DFT results

gas-phase dissociative electron attachment e⁻ + GaMe2(OH) → GaMe2⁻ + OH by CCSD(T)//ωB97X-D3(BJ) (remark: not checked against measurements) → 0 K thermochemical limit for the reaction 3.71 eV
polar o-ZrO₂ co-doped on the cation sublattice with Sr (3.12%) and Ta (6.25%), zero external stress, random alloy modelled by one Zr₂₉Ta₂SrO₆₄ SQS by r²SCAN+rVV10 → mass per unit volume 6.282 g/cm^3, effective polar phonon wavenumber 301 1/cm
acidic Ga–As hydrolysis (cluster: Ga(OH)₂(H₂O)-AsH₂, model for: GaAs, etchant: aq. H₃O⁺), reactants plus 2 explicit H2O, etchant conc. 1 M, hydrolysis route by ωB97M-V/SMD//B3LYP-D4 (remark: this method missed its lab check; the metal has fewer neighbors than in many solids, so may react far more easily than its film; the metal may hold too few waters; ωB97M-V's barriers on metals are below measured ones) → overall free-energy barrier ΔG‡ (25 °C, largest climb from the reactants or any earlier minimum) 72.6 kJ/mol, log10 k (Eyring, per bond, k in s⁻¹, 25 °C, 1 M etchant) 0.1
amorphous HfO₂ with 6.7 OH per 100 Å² of surface, reaction O-[C5H13O2Si]* + Hf(NMe2)4 → O-Hf(NMe2)3* + [C5H13O2Si]NMe2* (Hf(NMe2)4 = tetrakis(dimethylamido)hafnium) at a full inhibitor layer of trimethoxy(propyl)silane (bound by Si(nPr)(OMe)3 + H* → SiC5H13O2* + CH4O; 2.5 per nm²), less one molecule per cell,, cell footprint 1.19 nm², gas pressure set to 10 Pa by transition-state theory on optB88-vdW//r²SCAN+rVV10 (remark: not checked against measurements; from a constrained structure, not a true saddle; one patch of a glass that a learned potential made; the true top may be higher; with estimated vibrations) → log10 of the first-order rate constant for reaction of the adsorbed species, in s⁻¹, at 250 °C -8.5
β-Si3N4 (space group P63/m), C on Si's site next to Mg on Si's site, charge -1, C1 symmetry by r²SCAN (remark: further local modes may be missing) → defect bond length d_C-N (shortest) 1.318 Å, net μ_spin 1 μB
Si(100)-(2×1):H,NH₂ (one of each per dimer, NH₂ at the same end of every dimer in a row), band of the bend of SiH bonded to three Si (4 modes per cell) at the reacting site before the step N-H* + MoO2Cl2 → N-MoO2Cl* + HCl, cell covering 1.2 square nanometres by r²SCAN+rVV10 → intensity-weighted band center in the harmonic approximation 619 1/cm, harmonic band position after H → D exchange 458 1/cm
ZrO₂ (amorphous), reaction Zr-O + NH3 → Zr-NH2 + H-O of one molecule with one Zr-O bond, for the bond with the lowest-energy transition state found by r²SCAN on r²SCAN+rVV10 geometries (remark: barely checked against measurements; a learned potential made the glass; probably about 0.2 eV too low, to judge by coupled cluster on molecules; the search is unsure in glasses with a metal; the molecule may have easier ways to react; the attacked bond doesn't fully break; includes the molecule's move from another atom, where it may react more easily) → Ea (from the molecule's lowest state next to the bond) 0.58 eV
gas-phase dissociative ionization e⁻ + GaMe3(CO) → GaMe2(CO)⁺ + CH3 + 2 e⁻ by ωB97M-V//ωB97X-D3(BJ) (remark: not checked against measurements) → 0 K thermochemical limit for the reaction 8.87 eV
gas-phase DI channel e⁻ + SnClBr₃ → 2e⁻ + SnClBr₂⁺ + Br by ωB97M-V//ωB97X-D3(BJ) (remark: not checked against measurements) → 0 K thermochemical limit for the reaction 11.29 eV
dissociation of adsorbed CH₃CH into adsorbed CH₃ and CH on the Si-terminated C54 TiSi₂(111) surface by harmonic transition-state theory on RPBE//rev-vdW-DF2 → log10 k_fwd (s⁻¹) at 200 °C -4.6, log10 k_fwd (s⁻¹) at 300 °C -1.4, log10 k_fwd (s⁻¹) at 400 °C 0.8, log10 of the reverse rate constant in s⁻¹ at 300 °C, per site at unit coverages -2.6
bare TiN(100) surface, inhibitor layer of ethanol (bound by EtOH → C2H5O* + ½ H2), cell footprint 1.78 nm² by optB88-vdW//r²SCAN+rVV10 (remark: r2SCAN+rVV10 missed its lab check on layers' densities and losses) → reaction energy per molecule for raising the grafting density from 4.5 to 5.6 nm⁻² -1.66 eV, reaction energy per molecule for raising the grafting density from 5.6 to 6.2 nm⁻² -0.99 eV, reaction energy per molecule for raising the grafting density from 6.2 to 6.7 nm⁻² -1.39 eV, reaction energy per molecule for raising the grafting density from 6.7 to 7.3 nm⁻² -0.20 eV
WBr₅ + Al → WBr₄ + AlBr reaction with all species adsorbed on W(110) by optB88-vdW//rev-vdW-DF2 (remark: this method puts whole depositions too far uphill) → reaction energy with each species adsorbed separately -0.83 eV
a-Si₂N₂O surface with 1.7 NH₂ nm⁻², 3.4 OH nm⁻² and 3.4 NH nm⁻², tricarbonyl(trimethylenemethane)ruthenium adsorbed on a full inhibitor layer of (dimethylamino)trimethylsilane (bound by SiMe3(NMe2) + H* → SiC3H9* + C2H7N; 2.5 per nm²), cell footprint 1.18 nm², gas pressure set to 10 Pa by transition-state theory on r²SCAN+rVV10 (remark: not checked against measurements; one patch of a glass that a learned potential made; the slab has a lower form; with estimated vibrations) → log10 of the equilibrium fractional coverage of the molecular (non-dissociated) precursor state at 250 °C, ignoring its reactions -9.8
surface reaction CH₂OH_ads → HCHO_ads + H_ads on single-crystal Mo(111) by r²SCAN+rVV10//rev-vdW-DF2 (remark: not checked against measurements) → reaction energy with each species adsorbed separately -0.98 eV
second intermediate for Si-N bond breaking in Si3N4 wet etching by aqueous H₃PO₄ (cluster model Si(NH₂)₃-NHSiH₃), 3 further explicit waters, etchant at 1 mol/L, associative path; at this point: adduct by B3LYP-D4/C-PCM → internuclear distance of the scissile Si–N bond to the leaving group 1.726 Å, new Si–O bond length 1.675 Å, new bond–leaving group bond angle 116 deg
the gas-phase reaction Si(OCH3)3(CH2CH2CH3) + HOSiH2OSiH2OH → Si(OCH3)2(CH2CH2CH3)(OSiH2OSiH2OH) + CH3OH, second reactant: a molecular model of a pair of neighbouring silanols; surface modeled: silica by transition-state theory with Eckart tunneling on PW6B95-D3(BJ)//ωB97X-D3(BJ) (remark: not checked against measurements; a proton relay through the neighboring OH wasn't searched, and can be far lower) → base-10 logarithm of the limiting high-pressure rate constant k∞ in cm³ molecule⁻¹ s⁻¹ at 100 °C -25.8, base-10 logarithm of the limiting high-pressure rate constant k∞ in cm³ molecule⁻¹ s⁻¹ at 200 °C -24.1, base-10 logarithm of the limiting high-pressure rate constant k∞ in cm³ molecule⁻¹ s⁻¹ at 300 °C -22.9, base-10 logarithm of the limiting high-pressure rate constant k∞ in cm³ molecule⁻¹ s⁻¹ at 400 °C -22.0
otherwise H-passivated 4H-SiC(0001) surface with bilayer-high steps, reaction CH3* + H* → CH4(g) (recombinative desorption) at two neighbouring atoms of a step's edge (C-CH3 and C-H), cell cross-section 2.62 nm² parallel to the surface by ωB97M-V//r²SCAN+rVV10 (remark: r2SCAN+rVV10 missed its lab check on barriers; a higher saddle may lie on the way; a spin crossing wasn't calculated; the saddle covers only part of the step) → Ea 4.08 eV
InGaZnO4 (space group P2/m), Li on Zn's site next to a vacancy of O, with its cations ordered, on the O site with 3 In + 1 Zn neighbours at a mean 2.12 Å, net spin 1 μB at charge 0 and 0 μB at charge -1 by r²SCAN (remark: one charge is never the lowest (negative U); one charge would lose its carrier to a band) → configuration-coordinate difference ΔQ between the q = 0 and q = -1 equilibrium geometries 3.53 amu^½ Å, peak atomic displacement for the 0/-1 charge-state pair 0.18 Å
amorphous In-Ga oxide (In:Ga = 1:1), O atom (bonded to 1 In and 2 Ga; 3.65 Å from the defect) at interstitial H (charge +1; as a hydroxyl; nearest metals In at 2.6 Å, In at 2.7 Å, Ga at 2.8 Å, In at 2.8 Å and Ga at 2.9 Å) by r²SCAN (remark: such values missed their lab check; a learned potential made the glass) → ¹⁷O NMR quadrupolar coupling parameter C_Q 3.78 MHz, asymmetry ηQ of the quadrupole coupling tensor 0.57
CdTe (space group F-43m), intrinsic-type stacking fault on the (111) plane, εzz = −3% (z ∥ plane normal), enthalpy at the corresponding fixed σzz, repeat distance 51 Å by TASK on r²SCAN geometries (remark: not checked against measurements; a shift away from the gap comes only from the repetition) → calculated narrowing of the energy gap Eg -0.017 eV, valence-band offset relative to the perfect crystal (positive when the edge is higher) -0.006 eV, conduction band minimum relative to that of the pristine bulk 0.010 eV
alpha-quartz SiO₂, substitutional C impurity at the O site paired with a substitutional Ga impurity at the Si site, charge 0, spin 1/2, about C1 symmetry, nucleus: O with 2 Si at 1.60 to 1.61 Å, 2.86 Å from the atom with the most spin by HSE → p-orbital spin population in the atom's PAW sphere 0.009 electrons
H-covered Si(001)-2×1, reaction Sn (second layer) + Si (top layer) → Sn (top layer) + Si (second layer) (direct exchange between the top two layers; the two bonded atoms swap places directly, with no adatom or vacancy to help), 2.36 nm² cell by transition-state theory on rev-vdW-DF2//r²SCAN+rVV10 (remark: not checked against measurements) → base-10 logarithm of the barrier-crossing rate constant in s⁻¹ at 400 °C -6.3, base-10 logarithm of the barrier-crossing rate constant in s⁻¹ at 600 °C -1.7, base-10 logarithm of the barrier-crossing rate constant in s⁻¹ at 800 °C 1.3, base-10 logarithm of the barrier-crossing rate constant in s⁻¹ at 1000 °C 3.3
gas-phase dissociation nBuNH2⁺ → nPr⁺ (rearranged) + CH2NH2, parent molecule: butylamine by ωB97M-V//ωB97X-D3(BJ) (remark: not checked against measurements) → 0 K dissociation energy 1.95 eV
polar orthorhombic (Pca21) HfO2 with Ca on 6.25% of the cation sites and Mo on 6.25% of the cation sites, stress-free, one quasi-random Hf28Ca2Mo2O64 cell by GGA-PBEsol (remark: not checked against measurements) → VRH bulk modulus 195 GPa, shear modulus (Voigt–Reuss–Hill average) 101 GPa